Computed values

Task: estimate the transition-state theory on ωB97M-V//r2SCAN+rVV10 result for the reaction Hf(NEtMe)4 → HfC12H32N4(H)* (in which the surface's O-H bond parts, with what it took from the surface in brackets; Hf(NEtMe)4 = tetrakis(ethylmethylamido)hafnium) at a full inhibitor layer of aniline (bound by aniline + OH* → C6H6N* + H2O; 4.2 per nm²) on a-HfO₂ with a surface OH coverage of 6.7 per nm² (1.19 nm² supercell, gas pressure 10 Pa) (remark: not checked against measurements; a product has no bond to the surface, and might desorb; a surface atom is drawn up, over an unknown barrier; an unconfirmed saddle; crowded by its periodic images; one patch of a glass that a learned potential made; the product can fall back, so it assumes a further step that takes 1 s; with estimated vibrations).
Answer: base-10 logarithm of the per-site net rate in s⁻¹ at 150 °C, assuming no competing reactions -31.9, base-10 logarithm of the per-site net rate in s⁻¹ at 250 °C, assuming no competing reactions -29.3 and base-10 logarithm of the per-site net rate in s⁻¹ at 350 °C, assuming no competing reactions -27.6

Task: estimate the transition-state theory on r2SCAN+rVV10 result for the reaction HfCp2Me2 → HfC11H13* + CH3* (HfCp2Me2 = bis(cyclopentadienyl)dimethylhafnium) at a full inhibitor layer of acetylacetone (enol) (bound by Hacac → C5H7O2* + ½ H2; 2.7 per nm²), less one molecule per cell, on clean Cu(111) (1.48 nm² supercell, gas pressure 10 Pa) (remark: not checked against measurements; a lower path may exist; from a constrained structure, not a true saddle; the inhibitors move aside, over an unknown barrier; the product can fall back, so it assumes a further step that takes 1 s; with estimated vibrations).
Answer: base-10 logarithm of the per-site net rate in s⁻¹ at 150 °C, assuming no competing reactions -6.5, base-10 logarithm of the per-site net rate in s⁻¹ at 250 °C, assuming no competing reactions -8.0 and base-10 logarithm of the per-site net rate in s⁻¹ at 350 °C, assuming no competing reactions -9.0